Calculated properties

Formula & Space group & Case & Method & Remark & Result \\
\hline
ε-AuSn$_2$ & - & r2SCAN-relaxed structure, a < b < c & r²SCAN & - & ballistic conductance per area (across the (111) plane) 0.297 ×10¹⁵ S/m² \\
Ir$_3$Sn$_7$ & Im$\bar{3}$m & r2SCAN-optimized geometry & LAK & its Fermi surface is small, so slight doping could change this greatly & ballistic conductance per area (across the (001) plane) 0.0150 ×10¹⁵ S/m²; ballistic conductance per area (across the (110) plane) 0.0147 ×10¹⁵ S/m²; ballistic conductance per area (across the (111) plane) 0.0147 ×10¹⁵ S/m² \\